According to LAK on r2SCAN geometries, an In atom (bonded to 6 O at 2.08 to 2.43 Å) in amorphous In-Zn-O with In:Zn = 1:3 (melt-quench model no. 3, without defects) (remark: such values missed their lab check, which had only other elements; a learned potential made the glass) has a ¹¹⁵In NMR quadrupolar coupling parameter C_Q of 282 MHz. According to DFT (r2SCAN), an In atom (bonded to 5 O; 3.99 Å from the defect) at an O vacancy (charge 0; the missing O was bonded to 3 In; nearest metals In at 1.7 Å, In at 2.0 Å, In at 2.6 Å, Zn at 3.3 Å and In at 3.6 Å) in amorphous In-Ga-Zn-O (In:Ga:Zn = 3:1:1) (remark: such values missed their lab check, which had only other elements; a learned potential made the glass) has a ¹¹⁵In NMR quadrupolar coupling parameter C_Q of 214 MHz and an EFG asymmetry parameter η of 0.39. According to LAK on r2SCAN geometries, an In atom (bonded to 5 O and 1 H; to 5 O without the defect; 2.10 Å from the defect) at interstitial H (charge -1; as H on metal; nearest metals Zn at 1.7 Å, In at 2.1 Å, Zn at 2.9 Å, Ga at 3.0 Å and In at 3.2 Å) in amorphous InGaZnO4 (remark: such values missed their lab check, which had only other elements; a learned potential made the glass; usually not the lowest form at this charge; includes a lasting rearrangement of the glass; the sign means little, as η is near 1) has a ¹¹⁵In NMR quadrupolar coupling parameter C_Q of -161 MHz. According to HSE06 on r2SCAN geometries, an In atom (neighbours O at 2.15, 2.15, 2.21 and 2.28 Å; H at 1.75 Å; nearest metal Zn at 2.87 Å; 1.75 Å from the defect) at interstitial H (charge -1; as H on metal; nearest metals In at 1.8 Å, In at 2.5 Å, In at 2.9 Å, In at 3.2 Å and Zn at 3.3 Å) in amorphous In-Ga-Zn-O (In:Ga:Zn = 2:1:3) (remark: such values missed their lab check, which had only other elements; a learned potential made the glass; usually not the lowest form at this charge) has a ¹¹⁵In NMR quadrupolar coupling parameter C_Q of -404 MHz and an EFG asymmetry parameter η of 0.23. At the HSE06 on r2SCAN geometries level, an In atom (with a share of the trapped electrons; neighbours O at 2.14, 2.14, 2.16 and 2.45 Å; nearest metal In at 2.88 Å; 3.1 Å from the defect) at interstitial H (charge -1; as a hydroxyl; nearest metals In at 2.4 Å, In at 2.5 Å, In at 2.6 Å, In at 2.8 Å and In at 3.1 Å) in am-In2O3 (remark: such values missed their lab check, which had only other elements; a learned potential made the glass; the structure isn't a minimum in HSE06; metals trap two of the electrons, and in HSE06 such forms are almost never as stable as charge +1; includes a lasting rearrangement of the glass) shows a ¹¹⁵In NMR quadrupolar coupling parameter C_Q of 232 MHz and an EFG asymmetry parameter η of 0.71. At the LAK on r2SCAN geometries level, an In atom (bonded to 5 O; 3.16 Å from the defect) at an O vacancy holding one H (charge +1; as H on metal; the missing O was bonded to 1 In and 2 Ga; nearest metals Ga at 1.9 Å, Ga at 2.0 Å, In at 2.3 Å, In at 3.3 Å and Ga at 3.5 Å) in amorphous In-Ga-O with In:Ga = 1:2 (remark: such values missed their lab check, which had only other elements; a learned potential made the glass) shows a ¹¹⁵In NMR quadrupolar coupling parameter C_Q of -197 MHz. According to LAK on r2SCAN geometries, an In atom (bonded to 5 O; 2.76 Å from the defect) at interstitial H (charge +1; as a hydroxyl; nearest metals In at 2.4 Å, In at 2.8 Å, In at 2.8 Å, In at 2.9 Å and Ga at 3.0 Å) in amorphous In-Ga-Zn-O (In:Ga:Zn = 4:1:1) (remark: such values missed their lab check, which had only other elements; a learned potential made the glass) has a ¹¹⁵In NMR quadrupolar coupling parameter C_Q of -198 MHz. At the r2SCAN with semicore states level, an In atom (bonded to 5 O at 2.08 to 2.20 Å) in amorphous In-Ga-Zn-O (In:Ga:Zn = 2:1:2) (melt-quench model no. 3, without defects) (remark: such values missed their lab check, which had only other elements; a learned potential made the glass) shows a ¹¹⁵In NMR quadrupolar coupling parameter C_Q of -171 MHz. According to LAK on r2SCAN geometries, an In atom (bonded to 6 O at 2.09 to 2.54 Å) in amorphous In-Zn oxide (In:Zn = 1:2) (defect-free, quenched sample 2) (remark: such values missed their lab check, which had only other elements; a learned potential made the glass) has a ¹¹⁵In NMR quadrupolar coupling parameter C_Q of -171 MHz. According to LAK on r2SCAN geometries, an In atom (bonded to 5 O; 3.72 Å from the defect) at interstitial H (charge -1; as H on metal; nearest metals Ga at 1.7 Å, In at 2.0 Å, Ga at 2.7 Å, In at 3.3 Å and In at 3.3 Å) in amorphous In-Ga oxide (In:Ga = 1:1) (remark: such values missed their lab check, which had only other elements; a learned potential made the glass; usually not the lowest form at this charge) has a ¹¹⁵In NMR quadrupolar coupling parameter C_Q of 242 MHz. At the HSE06 on r2SCAN geometries level, an In atom (bonded to 5 O; to 6 O without the defect; 2.22 Å from the defect) at an O vacancy (charge +2; the missing O was bonded to 4 In; nearest metals In at 2.1 Å, In at 2.2 Å, In at 2.4 Å, In at 2.8 Å and In at 3.6 Å) in amorphous In-Zn oxide (In:Zn = 5:1) (remark: such values missed their lab check, which had only other elements; a learned potential made the glass; the sign means little, as η is near 1) shows a ¹¹⁵In NMR quadrupolar coupling parameter C_Q of -258 MHz. At the DFT (r2SCAN) level, an In atom (bonded to 6 O at 2.07 to 2.31 Å) (the lower in coupling of 2 such) in amorphous In-Zn-O with In:Zn = 1:1 (melt-quench model no. 2, without defects) (remark: such values missed their lab check, which had only other elements; a learned potential made the glass; the sign means little, as η is near 1) shows a ¹¹⁵In NMR quadrupolar coupling parameter C_Q of -222 MHz and an EFG asymmetry parameter η of 0.98. At the LAK on r2SCAN geometries level, an In atom (bonded to 5 O; 3.32 Å from the defect) at an O vacancy holding two H (charge 0; as two H on metals; the missing O was bonded to 2 In and 1 Ga; nearest metals In at 1.8 Å, Ga at 2.1 Å, In at 2.4 Å, Ga at 3.1 Å and Zn at 3.4 Å) in amorphous In-Ga-Zn-O (In:Ga:Zn = 3:1:2) (remark: such values missed their lab check, which had only other elements; a learned potential made the glass; includes a lasting rearrangement of the glass) shows a ¹¹⁵In NMR quadrupolar coupling parameter C_Q of -120 MHz. At the HSE06 on r2SCAN geometries level, an In atom (with a share of the trapped electrons; neighbours O at 2.12, 2.14, 2.15, 2.21 and 2.25 Å; nearest metal Zn at 3.18 Å; 2.26 Å from the defect) at an O vacancy (charge 0; the missing O was bonded to 4 In; nearest metals In at 1.7 Å, In at 2.3 Å, In at 2.6 Å, In at 2.7 Å and Ga at 3.4 Å) in amorphous In-Ga-Zn-O (In:Ga:Zn = 10:1:1) (remark: such values missed their lab check, which had only other elements; a learned potential made the glass; it may ionize in a larger cell) shows a ¹¹⁵In NMR quadrupolar coupling parameter C_Q of -95 MHz and an EFG asymmetry parameter η of 0.57. According to LAK on r2SCAN geometries, an In atom (bonded to 4 O; to 5 O without the defect; 2.61 Å from the defect) at an O vacancy (charge 0; the missing O was bonded to 2 In and 1 Ga; nearest metals Ga at 1.6 Å, In at 2.2 Å, In at 2.6 Å, Ga at 3.0 Å and In at 3.6 Å) in amorphous In-Ga-O with In:Ga = 3:1 (remark: such values missed their lab check, which had only other elements; a learned potential made the glass) has a ¹¹⁵In NMR quadrupolar coupling parameter C_Q of -319 MHz. At the DFT (r2SCAN) level, an In atom (bonded to 5 O at 2.09 to 2.16 Å) in amorphous In-Ga-O with In:Ga = 1:5 (melt-quench model no. 2, without defects) (remark: such values missed their lab check, which had only other elements; a learned potential made the glass) shows a ¹¹⁵In NMR quadrupolar coupling parameter C_Q of 145 MHz and an EFG asymmetry parameter η of 0.76.